According to r2SCAN+rVV10, the reaction O-[C3H9Si]* + MoO2Cl2 → O-MoOCl2(O[C3H9Si])* at a full inhibitor layer of (dimethylamino)trimethylsilane (bound by SiMe3(NMe2) + H* → SiC3H9* + C2H7N; 0.7 per nm²) on methylated amorphous SiO₂ with 2.8 × 10¹⁴ Si-CH₃/cm² and 1.4 × 10¹⁴ OH/cm² (SiOCH model) (1.45 nm² cell) (remark: one patch of a glass that a learned potential made; the slab may have a lower form) has a shorter of the two Si-O distances involved in the reaction at the transition state of 1.96 angstrom, a longer reacting Si-O distance at the transition state of 1.99 angstrom and an interatomic distance between the reacting molybdenum and oxygen atoms at the transition state of 2.23 angstrom. According to r2SCAN+rVV10, the reaction O-[C3H9Si]* + MoO2Cl2 → O-MoOCl2(O[C3H9Si])* at a full inhibitor layer of (dimethylamino)trimethylsilane (bound by SiMe3(NMe2) + H* → SiC3H9* + C2H7N; 2.5 per nm²) on non-crystalline HfO₂ with 6.7 surface OH groups per square nanometer (1.19 nm² cell) (remark: an unconfirmed saddle; one patch of a glass that a learned potential made) has a shorter of the two Si-O distances involved in the reaction at the transition state of 1.82 angstrom, a longer reacting Si-O distance at the transition state of 2.05 angstrom and an interatomic distance between the reacting molybdenum and oxygen atoms at the transition state of 2.23 angstrom. According to r2SCAN+rVV10, the reaction Mo-[C5H13O2Si]* + MoO2Cl2 → Mo-MoOCl2(O[C5H13O2Si])* at a full inhibitor layer of trimethoxy(propyl)silane (bound by Si(nPr)(OMe)3 → SiC5H13O2* + CH2O* + ½ H2; 2.0 per nm²) on bare Mo(110) slab (1.54 nm² cell) has an interatomic distance between the reacting silicon and oxygen atoms at the transition state of 2.58 angstrom, an interatomic distance between the reacting silicon and molybdenum atoms at the transition state of 3.37 angstrom and a distance between the two reacting molybdenum atoms at the transition state of 3.05 angstrom. At the r2SCAN+rVV10 level, the reaction O-[C4H12NSi]* + MoO2Cl2 → O-MoOCl2(O[C4H12NSi])* at a full inhibitor layer of bis(dimethylamino)dimethylsilane (bound by SiMe2(NMe2)2 + H* → SiC4H12N* + C2H7N; 2.0 per nm²), less one molecule per cell, on non-crystalline TiO₂ with 4.1 surface OH groups per square nanometer (1.46 nm² cell) (remark: one patch of a glass that a learned potential made) shows a shorter of the two Si-O distances involved in the reaction at the transition state of 1.80 angstrom, a longer reacting Si-O distance at the transition state of 2.01 angstrom and an interatomic distance between the reacting molybdenum and oxygen atoms at the transition state of 2.03 angstrom.